{"compound": "chlorinated (-111)-oriented slab of monoclinic HfO2 with 9.2 × 10¹⁴ chlorine atoms per cm²", "system": "reaction Hf* + Cl* + H2(g) → HfH* + HCl(g) at a top Hf atom (originally bonded to 4 O and 3 Cl), in-plane supercell area: 1.31 nm2", "method": "HSE06-D3(BJ)//r2SCAN+rVV10", "remark": "not checked against measurements; includes the strain of a crowded layer; may include a rearrangement of the surface", "reaction energy of the ligand's uptake [eV]": 0.69}
{"compound": "AlF3 in amorphous form", "system": "reaction AlI* + F* + SiI4(g) → AlI2* + SiFI3(g) at a top Al atom (originally bonded to 5 F), in-plane supercell area: 1.39 nm2", "method": "HSE06-D3(BJ)//r2SCAN+rVV10", "remark": "not checked against measurements; one site of one small amorphous model", "reaction energy of the ligand's uptake [eV]": 0.02}
{"compound": "surface-fluorinated α-Al2O3(0001), 10.2 F nm⁻²", "system": "reaction Al* + F* + SiH4(g) → AlH* + SiH3F(g) at a top Al atom (originally bonded to 3 F and 3 O), 1.37 nm² cell of a rebuilt version of the surface", "method": "ωB97M-V//r2SCAN+rVV10", "remark": "not checked against measurements; a state may be metastable; the starting site has a lower form; the surface has many rebuilt forms, and lower ones may exist", "reaction energy of the ligand's uptake [eV]": 0.65}